Crystal & Space group & Method & Result \\
\hline
Pb3Fe2(PO4)4 & P21/c & r2SCAN+U & single-crystal elastic constant C11 130 GPa; single-crystal elastic constant C12 63.2 GPa; single-crystal elastic constant C13 51.9 GPa; single-crystal elastic constant C22 136 GPa; single-crystal elastic constant C23 54.3 GPa; single-crystal elastic constant C33 136 GPa \\
α-zirconium monosilicide & Pnma, #62 & DFT-r2SCAN & single-crystal elastic constant C11 243 GPa; single-crystal elastic constant C12 110 GPa; single-crystal elastic constant C13 79.5 GPa; single-crystal elastic constant C22 257 GPa; single-crystal elastic constant C23 75.2 GPa; single-crystal elastic constant C33 312 GPa \\
PTeCl9 & Ima2 & r2SCAN+rVV10 & single-crystal elastic constant C44 8.7 GPa; single-crystal elastic constant C55 4.8 GPa; single-crystal elastic constant C66 6.5 GPa \\
Hf1 O5 Te1 & C2/c, #15 & DFT-r2SCAN & single-crystal elastic constant C11 537 GPa; single-crystal elastic constant C12 47.5 GPa; single-crystal elastic constant C13 138 GPa; single-crystal elastic constant C22 422 GPa; single-crystal elastic constant C23 131 GPa; single-crystal elastic constant C33 327 GPa \\